Simulation summary

compound & space group & theory & remark & result \\
\hline
PrGaO3 & Pnma & HSE06 hybrid DFT & without spin-orbit coupling & n-type Fermi surface complexity factor Nv*K* from HSE06 1; me* (HSE06, lightest direction) 0.37 m0; HSE06 conduction-band effective mass in the heavy-mass direction 0.52 m0; smallest HSE06-calculated vertical energy difference between the electron band and the next band near the CB edge 0.57 eV; assured electron complexity factor (HSE06) 1; assured m*_DOS,e (HSE06) 0.44 m0 \\
orthorhombic CaPt3O6 & Cmmm & HSE06 hybrid DFT & - & n-type Fermi surface complexity factor Nv*K* from HSE06 1.1; me* (HSE06, lightest direction) 1.99 m0; HSE06 conduction-band effective mass in the heavy-mass direction 3.78 m0; smallest HSE06-calculated vertical energy difference between the electron band and the next band near the CB edge 0.22 eV; assured electron complexity factor (HSE06) 1.1; assured m*_DOS,e (HSE06) 2.49 m0 \\
tetragonal Ba2AuScO4 & P4/mmm & HSE06 hybrid DFT & - & n-type Fermi surface complexity factor Nv*K* from HSE06 3.1; me* (HSE06, lightest direction) 0.70 m0; HSE06 conduction-band effective mass in the heavy-mass direction 4.99 m0; smallest HSE06-calculated vertical energy difference between the electron band and the next band near the CB edge 2.19 eV; assured electron complexity factor (HSE06) 3.1; assured m*_DOS,e (HSE06) 2.08 m0 \\
orthorhombic BaGa2B2O7 & Cmcm & HSE06 hybrid DFT & - & n-type Fermi surface complexity factor Nv*K* from HSE06 1; me* (HSE06, lightest direction) 0.38 m0; HSE06 conduction-band effective mass in the heavy-mass direction 0.48 m0; smallest HSE06-calculated vertical energy difference between the electron band and the next band near the CB edge 2.02 eV; assured electron complexity factor (HSE06) 1; assured m*_DOS,e (HSE06) 0.44 m0 \\
monoclinic Sr3Nd4O9 & Cc & HSE06 hybrid DFT & without spin-orbit coupling & n-type Fermi surface complexity factor Nv*K* from HSE06 1.2; me* (HSE06, lightest direction) 1.28 m0; HSE06 conduction-band effective mass in the heavy-mass direction 2.31 m0; smallest HSE06-calculated vertical energy difference between the electron band and the next band near the CB edge 0.04 eV; assured electron complexity factor (HSE06) 1.2; assured m*_DOS,e (HSE06) 1.95 m0 \\
orthorhombic BaZn2O3 & Immm & HSE06 hybrid DFT & - & n-type Fermi surface complexity factor Nv*K* from HSE06 1; me* (HSE06, lightest direction) 0.31 m0; HSE06 conduction-band effective mass in the heavy-mass direction 0.38 m0; smallest HSE06-calculated vertical energy difference between the electron band and the next band near the CB edge 2.03 eV; assured electron complexity factor (HSE06) 1; assured m*_DOS,e (HSE06) 0.33 m0 \\
tetragonal Ba3Hf2O7 & I4/mmm & HSE06 hybrid DFT & - & n-type Fermi surface complexity factor Nv*K* from HSE06 2; me* (HSE06, lightest direction) 0.42 m0; HSE06 conduction-band effective mass in the heavy-mass direction 8.17 m0; smallest HSE06-calculated vertical energy difference between the electron band and the next band near the CB edge 0.04 eV; assured electron complexity factor (HSE06) 2; assured m*_DOS,e (HSE06) 0.99 m0 \\
h-YInO3 & - & HSE06 hybrid DFT & - & n-type Fermi surface complexity factor Nv*K* from HSE06 1; me* (HSE06, lightest direction) 0.40 m0; HSE06 conduction-band effective mass in the heavy-mass direction 0.42 m0; smallest HSE06-calculated vertical energy difference between the electron band and the next band near the CB edge 0.91 eV; assured electron complexity factor (HSE06) 1; assured m*_DOS,e (HSE06) 0.40 m0 \\
monoclinic Mg5ZnO6 & C2/m & HSE06 hybrid DFT & - & n-type Fermi surface complexity factor Nv*K* from HSE06 1; me* (HSE06, lightest direction) 0.35 m0; HSE06 conduction-band effective mass in the heavy-mass direction 0.36 m0; assured electron complexity factor (HSE06) 1; assured m*_DOS,e (HSE06) 0.35 m0; minimum direct CB1–CB2 splitting near the CBM (HSE06, up to 5 eV) 3.46 eV \\
tetragonal Ag2ZnSiO4 & I-4 & HSE06 hybrid DFT & - & n-type Fermi surface complexity factor Nv*K* from HSE06 1; me* (HSE06, lightest direction) 0.35 m0; HSE06 conduction-band effective mass in the heavy-mass direction 0.39 m0; assured electron complexity factor (HSE06) 1; assured m*_DOS,e (HSE06) 0.36 m0; minimum direct CB1–CB2 splitting near the CBM (HSE06, up to 5 eV) 4.90 eV \\
rhombohedral NdGa3(BO3)4 & R32 & HSE06 hybrid DFT & without spin-orbit coupling & n-type Fermi surface complexity factor Nv*K* from HSE06 1; me* (HSE06, lightest direction) 0.56 m0; HSE06 conduction-band effective mass in the heavy-mass direction 0.75 m0; smallest HSE06-calculated vertical energy difference between the electron band and the next band near the CB edge 0.65 eV; assured electron complexity factor (HSE06) 1; assured m*_DOS,e (HSE06) 0.59 m0 \\
Bi6MoO12 & R-3 & HSE06 hybrid DFT & - & n-type Fermi surface complexity factor Nv*K* from HSE06 0.9; me* (HSE06, lightest direction) 0.64 m0; HSE06 conduction-band effective mass in the heavy-mass direction 1.33 m0; smallest HSE06-calculated vertical energy difference between the electron band and the next band near the CB edge 0.28 eV; assured electron complexity factor (HSE06) 0.9; assured m*_DOS,e (HSE06) 0.90 m0 \\
trigonal Ga4Al2O9 & P-3c1 & HSE06 hybrid DFT & - & n-type Fermi surface complexity factor Nv*K* from HSE06 1; me* (HSE06, lightest direction) 0.31 m0; HSE06 conduction-band effective mass in the heavy-mass direction 0.33 m0; smallest HSE06-calculated vertical energy difference between the electron band and the next band near the CB edge 1.17 eV; assured electron complexity factor (HSE06) 1; assured m*_DOS,e (HSE06) 0.31 m0 \\
double perovskite Ba2YSbO6 & - & HSE06 hybrid DFT & - & n-type Fermi surface complexity factor Nv*K* from HSE06 0.9; me* (HSE06, lightest direction) 0.41 m0; HSE06 conduction-band effective mass in the heavy-mass direction 0.41 m0; smallest HSE06-calculated vertical energy difference between the electron band and the next band near the CB edge 0.42 eV; assured electron complexity factor (HSE06) 0.9; assured m*_DOS,e (HSE06) 0.40 m0 \\
orthorhombic Ca4In6O13 & Iba2 & HSE06 hybrid DFT & - & n-type Fermi surface complexity factor Nv*K* from HSE06 1; me* (HSE06, lightest direction) 0.34 m0; HSE06 conduction-band effective mass in the heavy-mass direction 0.40 m0; smallest HSE06-calculated vertical energy difference between the electron band and the next band near the CB edge 1.63 eV; assured electron complexity factor (HSE06) 1; assured m*_DOS,e (HSE06) 0.35 m0 \\
LaYO2(O2) & Cm & HSE06 hybrid DFT & - & n-type Fermi surface complexity factor Nv*K* from HSE06 1.5; me* (HSE06, lightest direction) 0.77 m0; HSE06 conduction-band effective mass in the heavy-mass direction 2.07 m0; smallest HSE06-calculated vertical energy difference between the electron band and the next band near the CB edge 0.89 eV; assured electron complexity factor (HSE06) 1.5; assured m*_DOS,e (HSE06) 1.33 m0 \\